Computed values

crystal; symmetry; theory; average Na Bader charge [e]; average Cu Bader charge [e]; average Se Bader charge [e]; average O Bader charge [e]
triclinic Na₂Cu(SeO₄)₂; P-1; r2SCAN+U; 0.91; 1.28; 2.96; -1.13